B2 TiRu [Pm-3m], neutral Ru vacancy, 32-atom cell | r²SCAN | electronic density of states near the Fermi level (within about 0.4 eV) 0.336 states/eV per atom